r2SCAN meta-GGA predicts that RhCoZnSn (space group F-43m, cubic) (remark: doubtful: it includes the strain energy of another functional's geometry) has a formation energy of -0.21 eV/atom.